Calculated properties

| Compound | Symmetry | Method | G [GPa] | Elastic modulus (E) [GPa] |
|---|---|---|---|---|
| BaZn2(AsO4)2 | P21/c | r2SCAN+rVV10 | 35 | 93 |
| monoclinic Sb4As2Se3 | C2/m, No. 12 | r2SCAN+rVV10 | 21 | 53 |
| rhombohedral InSnO2 | R-3m, No. 166 | r2SCAN+rVV10 | 48 | 128 |
| monoclinic Na3GdBr6 | P2_1/c, No. 14 | r2SCAN+rVV10 | 10 | 25 |
| trigonal Ge3TeSe2 | P-3m1, No. 164 | r2SCAN+rVV10 | 20 | 49 |
| cubic Zr3Cu3O | Fd-3m, No. 227 | r2SCAN | 68 | 178 |
| tetragonal Gd2ZnBi4 | P-4m2, No. 115 | r2SCAN+rVV10 | 31 | 80 |
| Sc6ZnTe2 | P-62m | r2SCAN+rVV10 | 50 | 123 |
| rhombohedral In2Ti5N3 | R-3m, No. 166 | r2SCAN | 108 | 266 |
| Y2MnIr3 | P63/mmc | r2SCAN | 62 | 167 |
| tetragonal NiPd4 | I4/mmm, No. 139 | r2SCAN | 67 | 180 |
| tetragonal Tl4Sb | P4/mcc, No. 124 | r2SCAN+rVV10 | 6 | 18 |